Calculated properties

rhombohedral Cs6OCl4 (space group #167)
functional: r2SCAN+SOC
hole-band spin splitting: 0.00 meV
valence-band spin-splitting coefficient α: 0.00 eV Å
conduction-electron spin splitting: 0.00 meV
conduction band spin splitting parameter αc: 0.00 eV Å

tetragonal ZrTiBi (space group #129)
functional: r2SCAN
largest spin magnetic moment in an atom-centered sphere: 0.34 μ_B

trigonal FrPbBiCl6 (space group #149)
functional: r2SCAN+rVV10
calculated band gap Eg: 3.9 eV

triclinic C11H19ClN2Pd (space group #2)
functional: r2SCAN+rVV10 shifted to the HSE06 gap
energy at which direct absorption first reaches 1 per micrometre: 3.90 eV
calculated absorption onset relative to the band gap: 0.13 eV
energy at which direct absorption first reaches 10 per micrometre: 4.13 eV
direct optical absorption coefficient α at λ = 589 nm: 0.00 per μm
theoretical maximum power conversion efficiency of a 0.5 μm thick solar cell from direct absorption: 0.1 %